When one impact of a neutral 25 eV Ar atom on GaN(0001) covered with ¾ Cl per top-layer Ga (θ_i = 0°, aimed at a spot 0.1 Å from the highest-lying Ga atom, trajectory line 1.78 Å from Cl lying 1.8 Å above the top and 1.85 Å from Cl lying 1.8 Å above the top, T = 0 K, depth counted down from the host's highest atom, negative above it) is calculated with r2SCAN molecular dynamics (remark: the total energy wasn't well conserved; one trajectory, not a mean), the ΔE_pot at 1.2 fs is -0.02 eV, the ΔE_pot at 7.1 fs is 0.09 eV, the ΔE_pot at 13 fs is 0.93 eV, the ΔE_pot at 19.2 fs is 4.01 eV, the ΔE_pot at 26.1 fs is 8.14 eV and the ΔE_pot at 34.1 fs is 7.79 eV. When one impact of a neutral 25 eV Ar atom on Si(111) with one chemisorbed hydrogen atom on every atop site (perpendicular incidence, target point 0.1 Å from the highest Si, line 0.10 Å from H lying 1.5 Å above the top and 0.10 Å from Si lying at the top, substrate at 0 K, depth zero at the host's highest atom and negative above it) is calculated with r2SCAN molecular dynamics (remark: one trajectory, not a mean), the ΔE_pot at 35.1 fs is 9.96 eV, the ΔE_pot at 46.7 fs is 9.31 eV, the ΔE_pot at 112.8 fs is 15.47 eV, the ΔE_pot at 195.2 fs is 13.71 eV, the ΔE_pot at 273.1 fs is 11.43 eV and the ΔE_pot at 308.8 fs is 11.22 eV. We ran r2SCAN molecular dynamics on the recoil ejection of HfF2 from the surface of m-HfO2(001), bare and reconstructed, then with O replaced by 2 F at 2.8 per nm² (single trajectory, E_recoil = 21.6 eV, HfF2 with its bridging ligands kicked collectively along the outward normal, 4 Hf–O + 2 F–Hf bonds to the surface, Hf depth 1.21 Å below the top atom, cell area 1.06 nm², 0 K) and found that its ΔE_pot at 113.37 fs is 12.51 eV, its ΔE_pot at 140.59 fs is 13.24 eV, its ΔE_pot at 169.65 fs is 13.99 eV and its ΔE_pot at 201.2 fs is 15.76 eV. We ran r2SCAN molecular dynamics on one impact of a neutral 25 eV N atom on reconstructed, unterminated β-Si3N4(0001) slab (normal incidence, impact parameters 1.78 Å to N (0.8 Å deep) and 0.46 Å to Si (1.9 Å deep), slab at 0 K, depth measured from the topmost host atom, positive inward) (remark: one trajectory, not a mean) and found that its ΔE_pot at 0.5 fs is -0.05 eV, its ΔE_pot at 3.9 fs is 0.01 eV, its ΔE_pot at 7.3 fs is 0.50 eV, its ΔE_pot at 10.7 fs is 1.31 eV, its ΔE_pot at 14.8 fs is 14.47 eV and its ΔE_pot at 15.3 fs is 16.04 eV. We ran r2SCAN molecular dynamics on the recoil ejection of F from the surface of initially bare Cu(111), then modified (added F: 9.1 per nm²) (kick along the outward normal to the F atom, which has 3 F-Cu bonds to the surface and is outermost, 0.66 nm² cell at 0 K, one trajectory after a recoil of 4.12 eV) and found that its ΔE_pot at 8.55 fs is 0.90 eV, its ΔE_pot at 19.05 fs is 2.17 eV, its ΔE_pot at 33.12 fs is 2.96 eV, its ΔE_pot at 47.94 fs is 3.25 eV and its ΔE_pot at 67.54 fs is 3.46 eV. We ran r2SCAN molecular dynamics on one impact of a neutral 50 eV Ar atom on p(2×1)-O/Mo(110) with O at 0.5 ML in 3-fold hollow sites (at 75° polar incidence onto a 0 K slab, trajectory passing 1.74 Å from O 1.1 Å over the top and 1.92 Å from O 1.1 Å over the top, depths measured from the host's highest atom, positive downward, negative above) (remark: one trajectory, not a mean) and found that its ΔE_pot at 0.8 fs is -0.03 eV, its ΔE_pot at 5 fs is 0.01 eV, its ΔE_pot at 9.2 fs is 0.11 eV, its ΔE_pot at 13.4 fs is 0.20 eV, its ΔE_pot at 17.6 fs is 0.18 eV and its ΔE_pot at 21.8 fs is 0.08 eV. We ran r2SCAN molecular dynamics on one impact of a neutral 25 eV He atom on bare W(100) surface (0° off-normal, 0 K slab, initial line of flight 1.16 and 1.63 Å from two W atoms of the top layer, depth z positive into the slab from the outermost host atom) (remark: one trajectory, not a mean) and found that its ΔE_pot at 12.8 fs is 10.45 eV, its ΔE_pot at 15.3 fs is 11.12 eV, its ΔE_pot at 36 fs is 22.20 eV, its ΔE_pot at 60.4 fs is 11.51 eV, its ΔE_pot at 124.9 fs is 14.49 eV and its ΔE_pot at 247.8 fs is 15.28 eV. When one impact of a neutral 50 eV Ar atom on (0001) surface of α-quartz SiO2 with 9.7 geminal silanols per nm², after 6.3 OH/nm² have been substituted by Cl (perpendicular incidence, aimed 0.1 Å off the highest Si atom, path 1.97 Å from Cl (2.7 Å above the top) and 1.32 Å from H (1.7 Å above the top), substrate at 0 K, depths from the host's highest atom, positive downward, negative above) is calculated with r2SCAN molecular dynamics (remark: the total energy wasn't well conserved; one trajectory, not a mean), the ΔE_pot at 26.5 fs is 2.14 eV, the ΔE_pot at 30.9 fs is 6.29 eV, the ΔE_pot at 39.8 fs is 21.50 eV, the ΔE_pot at 87.7 fs is 28.67 eV, the ΔE_pot at 209 fs is 21.09 eV and the ΔE_pot at 331 fs is 14.22 eV.